crystal, symmetry, case, theory, remark, result
Ti2WNbC4, No. 160, -, PET-OMAD-S (machine-learned potential), -, arithmetic mean of the Voigt and Reuss shear moduli 156.4 GPa; VRH-averaged elastic modulus E 394.5 GPa; second-order elastic constant C11 475.9 GPa; second-order elastic constant C12 153.3 GPa; second-order elastic constant C13 193.4 GPa; second-order elastic constant C33 440.8 GPa
GaAlIn2P3As, No. 8, +1% biaxial strain in the (010) plane, DFT-r2SCAN, -, strain-induced change in total energy 2.247 meV atom⁻¹; mean in-plane normal stress in the tension-positive convention 1.514 GPa
Be2C3, No. 58, +3.6% uniaxial strain along [010], DFT (LDA), -, mean atomic volume 8 Å³/atom
Ag4Zn2Si2Se5S3, P1, -, PET-OMAD-S (machine-learned potential), -, E_form -0.4 eV/atom
MoIrPt8, P4/m, -, DFT (LDA), -, calculated E_gap 0.0 eV
Zr3SeS2H3Cl3, No. 8, -, HSE06+D3(BJ), -, Γ-point frequency of the computational cell's topmost phonon branch 1440 cm⁻¹; energy relative to the composition-weighted average of ZrSHCl and ZrSeHCl in their R3m forms 0.904 meV atom⁻¹
Lu2YF3Br6, No. 12, -, r2SCAN-L, -, calculated E_gap 3.9 eV
BaZn2GeSn, No. 107, -, SevenNet-0 (machine-learned potential), -, mean atomic volume 25 Å³/atom
Al2Mn, No. 123, -, DFT-HSE06, -, magnetic moment 1.0 μ_B/atom
Mg4STe3, Cm, -, PET-OMAD-S (machine-learned potential), -, mean atomic volume 30 Å³/atom
Mo3S5Se, No. 146, -, GFN1-xTB (tight binding), doubtful: it relaxed to a cell whose proportions differ from the given one's by over 8%, lowest zone-center optical phonon frequency (negative if imaginary) 81.56 cm⁻¹
Rh5Ti, No. 65, -, DFT (LDA), -, mean atomic volume 13 Å³/atom